DFT results

MgCu2SiTe2S2 (space group Pmn21) was studied in r2SCAN meta-GGA (remark: doubtful), where its hole mass (harmonic mean over directions) equals 0.727 m_e.
VMnKF$_6$ (space group P312, No. 149) was studied in DFT (PBEsol), where its largest spin moment on one atom equals 4.319 μB.
A neutral Sr-on-Nb antisite (Sr$_\text{Nb}$) in Nb$_4$Sr$_3$O$_{12}$ (space group Im$\bar{3}$, No. 204) (vs. pure elements, 38 atoms/cell) was studied in r2SCAN+SOC (remark: doubtful: it includes the strain energy of another functional's geometry), where its formation energy equals 1.2 eV.
Within mBEEF, the (010) face of PdTl$_2$ClBr$_3$ (space group Amm2, No. 38) (20.2 Å slab) is found to have an ionization energy of 5.7 eV.
Within HSE06 hybrid DFT, a (110)-oriented slab of Pd$_2$ScY (≈7-Å-thick layer) is found to have a density of states within about 0.2 eV of the Fermi level of 0.502 states/eV per atom.
Ni$_7$Ca$_3$Si$_2$ (space group R$\bar{3}$m, No. 166) was studied in HSE06 hybrid DFT, where its theoretical band gap equals 0.0 eV.
The (110) face of AgMg$_3$Sr$_4$ (space group P4/mmm, No. 123) (5.7 Å slab) was studied in DFT (PBEsol), where its work function equals 2.7 eV.
Within r2SCAN meta-GGA, a neutral native S interstitial (S$_\text{i}$) in ZrMnY$_2$S$_6$ (space group R3, No. 146) (simulation box of 30 atoms) is found to have a largest shift of a host atom of 0.749 Å.
PdPtSe$_3$S (space group Cm, No. 8) was studied in r2SCAN+D3(BJ), where its energy of mixing from PtPdS4 and PtPdSe4 in the C2/m structure equals 3.412 meV/atom.
The (101) surface of LaRhAsF (space group P4/nmm) (10.9 Å film) was studied in DFT (PBEsol), where its surface energy equals 1.2 J/m2.
SnGeO3 (space group P21/c) was studied in r2SCAN+rVV10, where its theoretical widest gap near the Fermi level equals 2.190 eV and its theoretical gap between filled and empty levels equals 2.190 eV.
Within HSE06 hybrid DFT, the (11$\bar{2}$0) face of Ga$_4$InP$_2$Sb$_3$ (space group R3m, No. 160) (8.4 Å slab) is found to have an electron affinity of 3.8 eV.
Within r2SCAN+D3(BJ)-ATM, neutral interstitial O (O$_\text{i}$) in Al$_2$MgBa$_2$As$_4$ (space group C2/m, No. 12) (vs. pure elements, 36 atoms/cell) is found to have a formation energy of -2.7 eV.
Within DFT (PBEsol), a Ni-for-Al substitution (Ni$_\text{Al}$) in AlAgSiS$_4$ (space group I$\bar{4}$, No. 82) (substitution level 1/5) is found to have a theoretical widest gap near the Fermi level of 2.080 eV and a theoretical gap between filled and empty levels of 0.225 eV.
Within PET-OMAD-S (machine-learned potential), In3Al2BAs6 (space group Cm) is found to have a volume of 24 Å³/atom.
Within DFT (PBEsol), a neutral native W interstitial (W$_\text{i}$) in WZrN$_2$ (space group P$\bar{6}$m2, No. 187) (simulation box of 32 atoms) is found to have a density of states within about 0.4 eV of the Fermi level of 0.411 states/eV per atom.
Within HSE12s, the (11$\bar{2}$0) face of Mg$_5$CaP$_4$ (space group P$\bar{3}$m1, No. 164) (8.4 Å slab) is found to have an electron affinity of 2.8 eV.
W$_3$NbSe$_4$Te$_4$ (space group P3m1, No. 156) was studied in optB88-vdW (remark: doubtful), where its density of states within about 0.4 eV of the Fermi level equals 0.270 states/eV per atom.
Within HSE06 hybrid DFT, Cu$_8$Pt$_6$CoFe (space group P$\bar{1}$, No. 2) (remark: doubtful: it includes the strain energy of another functional's geometry) is found to have a formation energy of -0.2 eV/atom.
SiSbSe$_3$ (space group R$\bar{3}$, No. 148) was studied in r2SCAN+D3(BJ)-ATM+SOC, where its formation energy equals -0.4 eV/atom.
The (110) surface of FeRh2In (space group Fm-3m) (6.5 Å film) was studied in PBEsol+DMFT, where its largest lasting moment of a d shell in the paramagnet equals 3.029 μB and its largest instantaneous moment of a d shell equals 3.156 μB.
Within HSE06 hybrid DFT, a S-for-As substitution (S$_\text{As}$) (site 4 of 7) in Al$_3$Ga$_4$As$_7$ (space group Imm2, No. 44) (substitution level 1/14) is found to have a substitution energy of 0.8 eV.
The (100) face of Co$_2$Fe$_8$Si (space group C2/m, No. 12) (13.7 Å slab) was studied in r2SCAN+rVV10, where its surface energy equals 3.2 J/m2.
A neutral Mg-on-Co antisite (Mg$_\text{Co}$) in CoRuVMg (space group F$\bar{4}$3m, No. 216) (simulation box of 32 atoms) was studied in DFT (PBEsol) (remark: doubtful: the average over energy may be far from the value at the Fermi level itself, and can even change the other way), where its density of states within about 0.4 eV of the Fermi level equals 0.526 states/eV per atom.